[r²SCAN on HSE06 geometries] diamond cubic Si [Fd-3m], interstitial N, charge 0, spin 1/2, about Cs symmetry, nucleus: Si with 4 Si at 2.33 to 2.36 Å, 3.72 Å from the atom with the most spin, mean of 2 alike: N↑ − N↓ in the atom's Voronoi cell = 0.030 electrons
[r²SCAN on HSE06 geometries] monoclinic HfO2 [P21/c], Cr_Hf, charge +2, spin 1, about C1 symmetry, nucleus: Cr with 6 O at 1.65 to 2.18 Å, part of the defect and with the most spin (remark: a lower, rearranged state exists): N↑ − N↓ in the atom's Voronoi cell = 1.121 electrons